Within PBEsol, a film with its surfaces parallel to the (100) planes of LaNi2Si2 (about 8 Å thick (on the ordered crystal's own axes)) is found to have a vacuum work function of 3.80 eV.

The (110) surface of B2 CoGa (space group Pm-3m) (12.2 Å film) was studied in PBE, where its vacuum work function equals 4.82 eV.